First-principles data

BEEF-vdW gives FeTaTe3 [P21/m] a magnetic moment of 0.37 μ_B/atom.

HSE06 gives Sr₂CuF₈ [C2/m] a magnetic moment of 0.09 μ_B/atom.